crystal & space group & system & functional & remark & result \\
\hline
alpha-Al$_{2}$O$_{3}$ & R$\bar{3}$c & substitutional Zn on the Al site neighboring an O vacancy & r²SCAN & - & charge-state transition level (+/2+) referenced to the VBM -0.03 eV; charge-state transition level (0/+) referenced to the VBM 2.95 eV; charge-state transition level (−/0) referenced to the VBM 3.18 eV \\
(100)-oriented CaCuCrS$_{3}$ surface & P2$_{1}$/m & top layer Cu, then S & r²SCAN & - & isotropic surface stress f (tensile positive) 0.7 N/m \\
(100)-oriented ordered RhIn$_{0.75}$Ga$_{0.25}$ surface & P4/mmm & top layer a half layer of Rh, then In$_{3}$Ga & r²SCAN & - & isotropic surface stress f (tensile positive) 1.1 N/m \\
CaIr$_{3}$Si$_{7}$ & R$\bar{3}$c & dilute substitutional B on the Si site & r²SCAN & with a chemical potential of -0.13 eV for the replaced atom & ΔH$_{sol}$ (elemental solute reference) 1.86 eV \\
Rb$_{2}$(OH)Br & P2$_{1}$/m & Br self-interstitial, at the chemical potential limit most favorable to the defect & r2SCAN+rVV10 with HSE06 band edges & - & formation energy in the +1 charge state with the Fermi level at the valence band maximum 1.65 eV; formation energy in the 0 charge state with the Fermi level at the valence band maximum 3.34 eV; formation energy in the -1 charge state with the Fermi level at the valence band maximum 5.18 eV \\
Hf3NbO & Pm-3m & (111) surface, ending in half a plane of O over Hf3Nb & r²SCAN & - & work function Φ 4.31 eV \\
(11$\bar{2}$0)-oriented Ba$_{2}$Zn$_{2}$O$_{2}$TeSe surface & P3m1 & top layer Ba$_{2}$Zn$_{2}$O$_{2}$TeSe, then Ba$_{2}$Zn$_{2}$O$_{2}$TeSe, from the bulk band edges & r²SCAN & - & ionization potential (IP) 3.86 eV \\
(0001)-oriented Sc$_{2}$Fe$_{3}$Al surface & P6$_{3}$/mmc & top layer Al, then Sc and, on the other side, top layer Sc, then 3 Fe & r²SCAN & - & average surface energy 1.99 J/m^2; mean surface stress (f$_{xx}$ + f$_{yy}$)/2 (tension positive) 2.6 N/m \\
LaCrTeO$_{6}$ & P$\bar{3}$1c & neutral La vacancy, lanthanum chemical potential at its upper limit & r2SCAN+U & - & defect formation enthalpy ΔH$_{f}$ 13.25 eV \\
(110)-oriented half-Heusler ErPtSb surface & - & top layer ErPtSb, then ErPtSb & r²SCAN & 4f levels left out & isotropic surface stress f (tensile positive) 1.3 N/m \\
LaCu$_{x}$Ga$_{1-x}$O$_{3}$ (x = 0.75) & R$\bar{3}$c & random solid solution & r²SCAN & - & formation energy per atom -2.43 eV atom⁻¹ \\
rock-salt HfC & Fm$\bar{3}$m & - & r²SCAN & - & V/N 12.5 Å3/atom \\
RbSbS2 & P-1 & S vacancy, site 2i at 0.33 0.98 0.37 & DD-RSH-CAM & further charges may be stable & charge-state transition level (+/2+) referenced to the VBM 1.32 eV; charge-state transition level (+/2+) under the CBM 1.94 eV; charge-state transition level (0/+) referenced to the VBM 1.37 eV; charge-state transition level (0/+) under the CBM 1.89 eV \\
(100)-oriented LaRh$_{2}$Bi$_{2}$ surface & P2$_{1}$/m & top layer Bi, then RhBi & r²SCAN & - & work function Φ 3.98 eV \\
(10$\bar{1}$)-oriented Sr$_{3}$IrO$_{6}$ surface & P2$_{1}$/c & top layer O, then O and O, from the bulk band edges & r²SCAN & - & ionization potential (IP) 4.92 eV \\
GeNb$_{2}$Te$_{4}$ & P2$_{1}$/c & Te vacancy, crystallographic site 4e at (0.37, 0.74, 0.12), synthesis conditions most favoring the defect & r2SCAN+rVV10 with HSE06 band edges & - & formation energy in the 0 charge state with the Fermi level at the valence band maximum 1.94 eV; formation energy in the -1 charge state with the Fermi level at the valence band maximum 2.20 eV \\
(01$\bar{1}$)-oriented KTiCl$_{3}$ surface & P1 & top layer K$_{3}$Cl$_{3}$, then Cl, from the bulk band edges & r2SCAN+U+rVV10 & - & ionization potential (IP) 3.75 eV \\
alpha-quartz SiO$_{2}$ & P3$_{2}$21 & substitutional Al on the Si site neighboring substitutional Mg on the Si site & HSE & Al_Si–Mg_Si(-3) may not be converged & E$_{bind}$ (> 0 is attractive) for Al$_{\mathrm{Si}}^{-}$ + Mg$_{\mathrm{Si}}^{2-}$ ⇌ (Al$_{\mathrm{Si}}$–Mg$_{\mathrm{Si}}$)$^{3-}$ -2.19 eV \\
In3GaO6 & R-3 & (11-20) surface, ending in In over O & r²SCAN & - & outward displacement of the outermost In atoms relative to the slab centre -0.63 Å \\
SnB$_{2}$O$_{3}$F$_{2}$ & P31m & substitutional Si on the B site, at the chemical potential limit most favorable to the defect & r2SCAN+rVV10 with HSE06 band edges & further charges may be stable & formation energy for E$_{F}$ in the middle of the band gap 1.43 eV \\
ordered Hg$_{0.25}$Cd$_{0.75}$Te & I$\bar{4}$2m & Te vacancy & r2SCAN+rVV10 with HSE06 band edges & further charges may be stable & charge-state transition level (0/2+) referenced to the VBM 0.48 eV; charge-state transition level (0/2+) under the CBM 0.67 eV \\
MgZr$_{5}$N$_{6}$ & C2/m & isolated Cu impurity & r²SCAN & it replaces Mg; with a chemical potential of -1.76 eV for the replaced atom & ΔH$_{sol}$ (elemental solute reference) 1.28 eV \\
BaNiIn & P2$_{1}$/m & - & r2SCAN+rVV10 & - & exfoliation energy (E$_{exf}$) 34.5 meV Å⁻²; energy per atom required to isolate a layer from the bulk 124 meV/atom; monolayer density of states at the Fermi level 0.73 per eV per atom; monolayer work function 2.19 eV; monolayer thickness between outermost atomic centers 5.00 Å \\
CaMg(AsO$_{4}$)F & C2/c & substitutional N on the O site, 8f position, fractional coordinates 0.11, 0.22, 0.62, synthesis conditions most favouring the defect & r2SCAN with HSE06 band edges & - & formation energy for E$_{F}$ in the middle of the band gap 3.35 eV \\